formula; space group; case; method; average volume per atom [Å³/atom]
HfZrCN; P-6m2; 4 + 4 superlattice; DFT (PBE); 12